Calculated properties

Compound & Space group & Case & Theory & Result \\
\hline
ZrTiGe & P4/nmm & - & r2SCAN & volume 18.1 Å³ per atom \\
CoNiAlSi$_2$ & P2/c & SL with (m, n) = (2, 2) & HSEsol & density of states within about 0.4 eV of the Fermi level 0.153 states/eV per atom \\
AgAuP$_2$O$_4$ & Pm & SL with (m, n) = (2, 2) & r2SCAN+D3(BJ) & volume 14.8 Å³ per atom \\
Nb$_2$Ir$_2$SiGe & P$\bar{6}$m2 & - & r2SCAN & density 12.29 g/cm³; mean distance to the nearest neighbour 2.593 Å; lattice constant a 4.271 Å; lattice constant c 5.741 Å; mean distance from Nb to its 14 nearest neighbours 2.856 Å \\